{"formula": "oxygen vacancy near the SiO₂/Si(001) interface", "case": "0.0 Å into the Si from interface 1, total charge 0, reaction: Si-Si + HF → Si-F + H-Si", "xc": "RPBE", "remark": "one path at one site in one model; an end point may not be fully relaxed; more than one step, with one saddle converged; the path dips below its end; not checked against measurements", "reverse barrier [eV]": 1.39}
{"formula": "ZrO₂ glass", "case": "reaction Zr-O + H2 → Zr-H + H-O of one molecule with one Zr-O bond, at one 2.01 Å bond picked for a low transition state, with the attacked Zr bonded to 7 O, and the leaving O to 2 Zr at an angle of 150° to the bond", "xc": "r2SCAN+rVV10", "remark": "this method missed its lab check on reaction energies; a learned potential made the glass; other bonds change too; the search is unsure in glasses with a metal; the attacked bond doesn't fully break", "free energy of reaction (each gas at 1 bar, 25 °C) [eV]": 0.98, "free energy of reaction (each gas at 1 bar, 400 °C) [eV]": 1.47, "free energy of reaction (each gas at 1 bar, 900 °C) [eV]": 2.14}
{"formula": "the reaction CH3NHCH* → CH3NHC* + H* on Si-terminated MnP-type RhSi(011) (axes b < a < c)", "xc": "rev-vdW-DF2", "remark": "not checked against measurements", "reaction energy (each species adsorbed separately) [eV]": 0.54}
{"formula": "appearance of F⁺ from gaseous SiHF under electron impact (co-products: SiH + 2 e⁻)", "xc": "r2SCAN-D4//ωB97X-D3(BJ)", "remark": "not checked against measurements", "thermochemical threshold energy at 0 K [eV]": 23.57}
{"formula": "the gas-phase dissociative ionization e⁻ + SbH2(SiH3) → SbH(SiH3)⁺ (rearranged) + H + 2 e⁻", "xc": "ωB97M-V//ωB97X-D3(BJ)", "remark": "not checked against measurements", "thermochemical threshold energy at 0 K [eV]": 10.86}
{"formula": "atomic H adsorbed on bare Nb(110)", "case": "coverage 0.81 per nm²", "xc": "RPBE", "remark": "the same calculation in r2SCAN+rVV10 missed its lab check", "adsorption energy (negative if bound) [eV]": -3.09, "adsorption energy (against half a free H2 molecule) [eV]": -0.80}
{"formula": "the gas-phase dissociative ionization e⁻ + IrO(OH)2 → Ir(OH)2 + O⁺ + 2 e⁻", "xc": "CCSD(T)//ωB97X-D3(BJ)", "remark": "not checked against measurements; includes a large, rough spin-orbit shift; a ground state's spin is unsure", "thermochemical threshold energy at 0 K [eV]": 18.30}
{"formula": "AlN(10-10), with one F on each top Al and one H on each top N", "xc": "HSE06//r2SCAN+rVV10", "remark": "a thin slab's edges, which may be those of its other face", "valence band maximum relative to the vacuum level [eV]": -9.17, "conduction band minimum relative to the vacuum level [eV]": -3.13}
{"formula": "InP(100)-(2×2), ending in P dimers with one H each", "case": "etch step *In + *PH + HF(g) + H2O(g) → *In-F + *PH-H + H2O(g) (HF splitting its H-F bond over In and PH, with H2O as the proton's relay), 1.39 nm² cell", "xc": "r2SCAN+rVV10", "zero-point correction to the activation barrier (from the adsorbed state) [eV]": -0.11, "zero-point correction to the transition-state energy (relative to the separated reactants) [eV]": 0.05, "zero-point correction to the co-adsorption energy of both molecules before reaction [eV]": 0.15, "zero-point correction to the reaction energy (from the separated reactants to the separated products) [eV]": 0.01}
{"formula": "initially bare bixbyite In2O3(111), after replacing 6.8 O per nm² by S", "case": "reaction O(surface) + H2S(g) → S(surface) + H2O(g), 1.78 nm² cell", "xc": "r2SCAN+rVV10", "remark": "not checked against measurements", "mean reaction energy (from zero up to this coverage) [eV]": -0.82, "mean reaction energy (from 5.1 per nm² up to this coverage) [eV]": -0.25}
{"formula": "InGaZnO4", "sg": "P2/m", "case": "interstitial H next to interstitial O, Ga and Zn ordered in rows, charge 0, spin 1/2, about C1 symmetry, nucleus: Ga with 5 O at 1.84 to 2.17 Å, 3.58 Å from the atom with the most spin", "xc": "PBEsol on HSE06 geometries", "remark": "this charge is never the stable one", "quadrupole coupling eQVzz/h of ⁶⁹Ga [MHz]": 10.9, "net spin on the atom (in its Voronoi cell) [electrons]": 0.003}
{"formula": "the aqueous cleavage of the Si-C bond of Si(OH)3-CH2SiH3 (a cluster model of SiC or SiCO) by acid hydrolysis with H3O⁺", "case": "6 further explicit waters, etchant at 1 mol/L, direct path with no adduct", "xc": "ωB97M-V/SMD//B3LYP-D4", "remark": "this method missed its lab check; probably too high, as the hydronium must stay beside the bond", "Gibbs energy barrier at 25 °C (largest rise from the reactants or any minimum reached first) [kJ/mol]": 157.3, "log10 of the Eyring rate per bond in s⁻¹ (25 °C, 1 mol/L of etchant)": -14.8, "log10 of the second-order Eyring rate constant per bond in L mol⁻¹ s⁻¹ (25 °C, dilute limit)": -14.8}
{"formula": "gas-phase dissociation ZrCl3(NMe2)⁻ → ZrCl2(NMe2) + Cl⁻", "xc": "ωB97M-V//ωB97X-D3(BJ)", "remark": "not checked against measurements", "dissociation energy at 0 K [eV]": 2.50}
{"formula": "amorphous Ga-Zn oxide (Ga:Zn = 5:1)", "case": "O atom (bonded to 3 Ga; 2.91 Å from the defect) at an O vacancy (charge 0; the missing O was bonded to 2 Ga and 1 Zn; nearest metals Ga at 1.6 Å, Ga at 1.8 Å, Zn at 2.5 Å, Ga at 3.0 Å and Ga at 3.3 Å)", "xc": "r²SCAN", "remark": "not checked against measurements; a learned potential made the glass; with the core hole its sign may differ", "initial-state O 1s binding-energy shift (relative to its element's mean in the defect-free film) [eV]": 0.19, "initial-state O 1s binding-energy shift (relative to the same atom without the defect) [eV]": -0.22}
{"formula": "GaAs", "sg": "F4̄3m", "case": "periodically ordered alloy containing 1 Al_Ga per 8 Ga lattice sites, neutral Ga7AlAs8 cell of symmetry F-43m, in tension along [111], other stresses relaxed", "xc": "r²SCAN", "transverse strain (perpendicular to the load and to [1-10], at 1% tensile strain) [%]": -0.2, "transverse strain (perpendicular to the load and to [1-10], at 2.5% tensile strain) [%]": -0.4, "transverse strain (perpendicular to the load and to [1-10], at 5% tensile strain) [%]": -0.8, "transverse strain (perpendicular to the load and to [1-10], at 7.5% tensile strain) [%]": -1.0, "transverse strain (perpendicular to the load and to [1-10], at 10% tensile strain) [%]": -1.2, "transverse strain (perpendicular to the load and to [1-10], at 12.5% tensile strain) [%]": -1.4}
{"formula": "free-standing rutile (P42/mnm) TiO₂(101) slab with 5 cation layers", "case": "bare", "xc": "r2SCAN+rVV10", "remark": "not checked against measurements; these methods wrongly put other TiO2 phases below rutile", "energy relative to the bulk rutile (P42/mnm) phase [meV per cation]": 470.7}
{"formula": "CH₂NH* → CH₂N* + H* step on ruthenium/silicon-terminated CsCl-type RuSi(110)", "xc": "rev-vdW-DF2", "remark": "this method missed its lab check", "activation barrier from the adsorbed reactant [eV]": 0.81, "energy of the transition state relative to the gas-phase reactant [eV]": -0.45}
{"formula": "adsorbate-free Re(0001)", "case": "etch step ClF3(g) → ClF (on 3 Re) + F (on 1 Re) + F (on 3 Re) (ClF3 breaking its Cl-F bond), 1.05 nm² cell", "xc": "r2SCAN+rVV10", "remark": "not checked against measurements; no saddle was found", "activation barrier (from the start of the path) [eV]": 0.00}
{"formula": "gas-phase dissociation AsH2(OiPr) → AsH2 + OiPr", "xc": "PBE0-D3(BJ)//ωB97X-D3(BJ)", "remark": "not checked against measurements", "bond dissociation energy at 0 K [eV]": 2.71}
{"formula": "m-HfO₂", "case": "boron at the hafnium position, charge -1, C1 symmetry, local vibrational mode: the 3rd highest of 3, mostly of atoms other than the defect's B", "xc": "r²SCAN", "remark": "its lab check passed, but had no case like this", "harmonic wavenumber [cm-1]": 967, "harmonic wavenumber (¹⁰B in place of ¹¹B at the defect's B) [cm-1]": 968}
{"formula": "amorphous SiO₂ with a surface concentration of 1.4 free –OH sites/nm²", "case": "etch step (*O)3Si(OH) + HF(g) + HF(g) → (*O)3SiF + HF(g) + H2O(g) (HF replacing OH, with a second HF as the proton's relay), at the Si that starts bonded to O at 1.62, O at 1.63, O at 1.65 and O at 1.66 Å, whose 1.62 Å bond breaks, 1.45 nm² cell", "xc": "transition-state theory on r2SCAN+rVV10", "remark": "this method missed its lab check on barriers; a higher saddle may lie on the way; one patch of a glass that a learned potential made; one site of one small amorphous model; the surface is metastable, as it has a lower form", "log10 of the rate constant of crossing the barrier in s⁻¹ (from the adsorbed state, 25 °C)": -5.4, "log10 of the rate constant of crossing the barrier in s⁻¹ (from the adsorbed state, 250 °C)": 2.9, "log10 of the rate constant of crossing the barrier in s⁻¹ (from the adsorbed state, 600 °C)": 7.4}
{"formula": "gaseous Si(OMe)3(OPh)", "case": "name: trimethoxy(phenoxy)silane", "xc": "r2SCAN-D4//ωB97X-D3(BJ)", "remark": "not checked against measurements", "vertical ionization energy [eV]": 8.20, "adiabatic ionization energy [eV]": 7.76}
{"formula": "appearance of F⁺ from gaseous RuF₃ under electron impact (co-products: RuF₂ + 2 e⁻)", "xc": "B2GP-PLYP-D3(BJ)//ωB97X-D3(BJ)", "remark": "not checked against measurements", "thermochemical threshold energy at 0 K [eV]": 20.48}
{"formula": "polar Pca2₁ phase of ZrO₂ with 6.25 cat.% Sc and 6.25 cat.% Nb", "case": "stress-free, one quasi-random Zr28Sc2Nb2O64 cell, uniform polarization reversal through the tetragonal structure", "xc": "DFT-LDA", "remark": "not checked against measurements", "switching barrier [meV per formula unit]": 39.1, "energy of the reversed state relative to the start, with the dopants left in place [meV per formula unit]": -0.5, "spontaneous polarization (half the charge switched along c) [μC/cm²]": 57.1}